When Na_i in CDO (SiCOH), CH3/Si = 2/3 (q = +1, mean over supercells) is calculated with DD-PBE0 on r²SCAN geometries (remark: not checked against measurements; the glass is a bond-switching model), the barrier to migrate 10 Å from its lowest site is 0.77 eV.